Computed values

compound	system	method	remark	quadrupole coupling eQVzz/h of ⁷⁵As [MHz]
zinc-blende GaAs	vanadium-for-Ga substitution, charge -1, spin 3/2, about C3v symmetry, nucleus: As with 4 Ga at 2.44 to 2.45 Å, 6.31 Å from the atom with the most spin, mean of 3 alike	PBEsol on HSE06 geometries	rough, as it's sensitive to the k-mesh	-10.2